Calculations on hydrogen at the [1-10] tilt Σ11 (113) symmetric coincidence-site-lattice grain boundary in FCC Ir (one segregated atom for every 0.86 nm² of boundary) with r2SCAN (remark: not checked against measurements) yield a bulk-to-free-surface segregation energy of an interstitial solute in Ir, solute left as cleaved (negative ⇒ segregation favoured) of -1.76 eV.